Compound; Symmetry; Case; Method; Remark; Surface energy [J/m²]
Hf2Ti2NbN5; Imm2; (010) surface, 8.8 Å film; DFT-r2SCAN; doubtful: it includes the strain energy of another functional's geometry; 1.47